Calculations on an Ag_Cu center in orthorhombic Cu1 Mg1 O2 (space group Cmme, no. 67) (1 out of 8) with vdW-DF-cx (remark: doubtful: it includes the strain energy of another functional's geometry) yield a substitution energy of 1.27 eV.
With DFT-r2SCAN, we obtain for the cubic In1 Ni1 Pd1 Y1 (110) surface (space group F-43m, no. 216) (4.6 Å slab) a density of states within about 0.2 eV of the Fermi level of 0.502 states/eV per atom.
Calculations on YAg9Bi2 (space group P-1) with r2SCAN+SOC yield a density of states within about 0.4 eV of the Fermi level of 0.403 states/eV per atom.
With rev-vdW-DF2, we obtain for a sheet of CaC12 (space group P6/mmm) (1 layer) a work function of 3.77 eV.
Calculations on a neutral Pt vacancy (site 2 of 2) in MoPt3 (space group I4/mmm) (36-atom cell, Pt-rich) with SevenNet-l3i5 (machine-learned potential) yield a defect formation energy of 1.61 eV.
Calculations on BaSr5N3H3 (space group P31m) with DFT-PBEsol yield an energy of formation of -0.66 eV/atom.
Calculations on monoclinic Ag2 Cu3 F8 (space group C2/m, no. 12) with r2SCAN+rVV10 (remark: doubtful) yield a hole mass (harmonic mean over directions) of 2.123 m_e.
With DFT-PBEsol, we obtain for a Si_As center in B1 InAs (1 out of 16) a substitution energy of 0.98 eV.
Calculations on a Si_Bi center in tetragonal Bi1 La1 Pd6 (space group P4/mmm, no. 123) (1 out of 4) with optB88-vdW (remark: doubtful: it includes the strain energy of another functional's geometry) yield a substitution energy of -0.46 eV.
With DFT-r2SCAN, we obtain for a neutral H_i center in monoclinic Cu9 In2 Sc1 (space group C2/m, no. 12) (36 atoms per supercell, pure elements as reference) (remark: doubtful: a label or description may not fit the structure that was computed) a defect formation energy of 0.12 eV.
Calculations on a P_O center (2-fold site) in trigonal Na1 O8 Rb3 W2 (space group P-3m1, no. 164) (1 out of 16) with DFT-PBEsol yield a substitution energy of 5.34 eV.
Calculations on the (100) surface of MgRh2Zn2 (space group P4/mbm) (6.9 Å film) with PET-OMat-S (machine-learned potential) yield a surface energy of 1.42 J/m2.
With DFT-r2SCAN, we obtain for trigonal Au1 In6 Sr2 (space group P-3m1, no. 164) a density of states within about 0.4 eV of the Fermi level of 0.484 states/eV per atom.
With DFT-r2SCAN, we obtain for an Al_Ga center in tetragonal Ga2 Se2 Te1 (space group I41md, no. 109) (x_Al = 25%) a calculated widest gap near the Fermi level of 2.072 eV and a calculated gap between filled and empty levels of 2.072 eV.
Calculations on the (100) surface of YPt5Al2 (space group I4/mmm) (10.2 Å film) with DFT-r2SCAN yield a mean distance to the nearest neighbour of 2.606 Å, a distance between the film's outermost nuclei of 8.566 Å and a shortest distance between two atoms of 2.474 Å.
With DFT-PBEsol, we obtain for a N_O center in cubic O1 Y4 (space group Pm-3m, no. 221) (1 out of 8) a density of states within about 0.4 eV of the Fermi level of 1.136 states/eV per atom.